Relaxed structures from a DFT study of the reaction CH3* + H* → CH4(g) (recombinative desorption) at an adatom and the nearest rest atom (Ge-CH3 and Ge-H) on otherwise clean Ge(111)-2×2 with adatoms

They can include metastable forms and reference structures, such as a clean host or a free molecule. Learned potentials proposed many of the starting structures, and made any amorphous part.

A slab (CGe99H16), relaxed in r2SCAN+rVV10 with the first 36 atoms held:
116
Lattice="13.8573 0 0 6.9286 12.0007 0 0 0 30" pbc="T T F"
H 0 0 6
H 6.929 0 6
H 3.464 2 6
H 10.393 2 6
H 6.929 4 6
H 13.857 4 6
H 3.464 6 6
H 10.393 6 6
H 6.929 8.001 6
H 13.857 8.001 6
H 10.393 10.001 6
H 17.322 10.001 6
Ge 0 0 7.54
Ge 6.929 0 7.54
Ge 3.464 2 7.54
Ge 10.393 2 7.54
Ge 6.929 4 7.54
Ge 13.857 4 7.54
Ge 3.464 6 7.54
Ge 10.393 6 7.54
Ge 6.929 8.001 7.54
Ge 13.857 8.001 7.54
Ge 10.393 10.001 7.54
Ge 17.322 10.001 7.54
Ge 2.309 0 8.357
Ge 9.238 0 8.357
Ge 5.774 2 8.357
Ge 12.703 2 8.357
Ge 2.309 4 8.357
Ge 9.238 4 8.357
Ge 5.774 6 8.357
Ge 12.703 6 8.357
Ge 9.238 8.001 8.357
Ge 16.167 8.001 8.357
Ge 5.774 10.001 8.357
Ge 12.703 10.001 8.357
Ge 2.304 0.007 10.811
Ge 5.768 2 10.754
Ge 12.704 2 10.805
Ge 9.237 4.007 10.806
Ge 16.161 3.994 10.812
Ge 5.782 6.003 10.812
Ge 12.706 6.006 10.755
Ge 9.235 7.996 10.811
Ge 16.163 8.005 10.811
Ge 5.777 9.995 10.755
Ge 12.711 9.999 10.811
Ge 16.166 11.995 10.806
Ge 4.632 0.018 11.6
Ge 8.047 1.999 11.58
Ge 4.632 3.98 11.599
Ge 11.568 4.034 11.585
Ge 14.989 5.999 11.606
Ge 4.63 8.021 11.606
Ge 11.559 7.98 11.605
Ge 8.06 10.001 11.605
Ge 18.496 11.967 11.586
Ge 15.005 2 11.664
Ge 8.087 6 11.665
Ge 15.016 10 11.666
Ge 8.02 2.001 14.013
Ge 11.584 4.066 14.019
Ge 18.513 11.936 14.021
Ge 4.667 0.062 14.057
Ge 14.989 2.001 14.139
Ge 4.668 3.937 14.056
Ge 8.094 6.011 14.139
Ge 14.918 5.99 14.065
Ge 11.584 7.916 14.063
Ge 18.511 8.086 14.064
Ge 7.989 10.012 14.063
Ge 15.023 9.992 14.14
Ge 10.399 2 14.457
Ge 17.317 6.004 14.487
Ge 10.387 9.991 14.488
Ge 13.843 0.013 15.023
Ge 3.442 1.999 14.96
Ge 6.955 4.007 14.978
Ge 13.842 3.987 15.022
Ge 10.389 5.982 15.02
Ge 6.93 7.993 15.004
Ge 13.86 8.008 15.007
Ge 17.317 10.019 15.022
Ge 13.883 11.994 14.98
Ge 10.395 2.008 16.782
Ge 17.303 6.028 16.886
Ge 10.38 10.005 16.887
Ge 3.463 2.008 17.449
Ge 6.97 0.019 17.479
Ge 6.967 3.988 17.476
Ge 13.719 4.113 17.532
Ge 10.551 5.967 17.53
Ge 13.771 7.85 17.512
Ge 6.847 8.16 17.509
Ge 17.478 10.046 17.533
Ge 20.645 11.895 17.533
Ge 16.217 7.942 18.043
Ge 9.293 8.072 18.034
Ge 9.393 0.202 18.124
Ge 12.47 2.002 18.116
Ge 9.391 3.809 18.123
Ge 16.171 4.132 18.055
Ge 5.654 6.028 18.053
Ge 12.582 9.98 18.058
Ge 9.241 11.881 18.062
Ge 5.771 2.003 18.209
Ge 12.698 6.002 18.767
Ge 19.628 10.002 18.767
Ge 17.311 6.019 19.492
Ge 10.378 9.984 19.492
H 5.752 2.004 19.75
Ge 10.407 2.006 19.687
C 10.401 2.012 21.656
H 10.812 1.07 22.016
H 9.379 2.13 22.013
H 11.013 2.842 22.008
